W (110) in contact with In2O3 (110) (bixbyite structure) / r²SCAN+rVV10 / spacing 1.31 Å
monoclinic MoO2 (10-1) contact on tetragonal Bi2O2Te (112) / r²SCAN+rVV10 with HSE06 band edges (remark: this method failed a lab check: a barrier's change between two metals on one substrate) / hole barrier 0.750 eV
cubic NbN (100) grown on hexagonal BN (0001) / r²SCAN+rVV10 / shortest distance across 2.83 Å / interface dipole 0.799 eV
cubic CdF2 (111) grown on orthorhombic Si2N2O (010) / r²SCAN+rVV10 / work of separation 1.75 J/m² / shortest distance across 1.65 Å / interface dipole -1.43 eV
tetragonal PdHg (101) grown on rhombohedral ZnPtF6 (01-12) / r²SCAN+rVV10 (remark: this method failed a lab check: work of separation) / work of separation 0.575 J/m²
Pd(111) on HfO2(111) (baddeleyite structure) / r²SCAN+rVV10 (remark: this method failed a lab check: a work of adhesion's change between two substrates) / work of separation 1.28 J/m² / work of adhesion (at most twice the metal's surface energy) 1.28 J/m² / contact angle 109 degrees
Al0.1875Ga0.8125P0.5625Sb0.4375/InAs interface grown on In0.625Ga0.375As(001) / HSE06 + SOC / electron barrier from the first layer into the second -0.807 eV / hole barrier from the first layer into the second 0.118 eV / computed first layer's gap 1.01 eV / computed second layer's gap 0.325 eV
Pb(111) on HfO2(101) (tetragonal zirconia structure) / r²SCAN+rVV10 (remark: this method failed a lab check: a work of adhesion's change between two substrates) / work of separation 0.440 J/m² / work of adhesion (at most twice the metal's surface energy) 0.441 J/m² / contact angle 93.0 degrees